formula, symmetry, method, result
Pr3RuGe2, Pnma, DFT-PBEsol, density 7.48 g/cm³; energy above competing phases 19 meV/atom; states at Fermi level 0.75 per eV per atom
NaNi2IO6, R3, Boltzmann equation in r²SCAN+U, "share of the lattice thermal conductivity that is tunnelling between modes at 300 K by the Boltzmann equation in r2SCAN+U 3.00 %; mean width of the phonons, as a share of their frequency, in r2SCAN+U at 300 K 1.8 %"
CaLaNi2, Amm2, DFT (r2SCAN), volume 22.3 Å³ per atom
Mg3ZnTe4, I-42m, evGW0, theoretical band gap 3.77 eV
RbIn, R-3m, r²SCAN+rVV10, volume 52.2 Å³ per atom
Ge2SiSe6, C2/c, r²SCAN+rVV10, density 4.48 g/cm³; energy above competing phases 51 meV/atom; cohesive energy 3.56 eV/atom
Ti5VCo4, P4/mmm, DFT (r2SCAN), magnetic moment 0.13 μB per atom
TaFeB3, Cmcm, DFT (r2SCAN), shear modulus 212 GPa; Young's modulus 504 GPa